First-principles data

Calculations on H2 adsorbed on a full inhibitor layer of butanal (bound by butanal → C4H7O* + ½ H2; 5.6 per nm²) on bare TiN(100) (1.78 nm² cell) with r²SCAN+rVV10 yield a nearest-neighbour distance from the molecule's H to surface Ti of 2.08 Å and a net Bader charge of the adsorbed molecule of 0.00 e.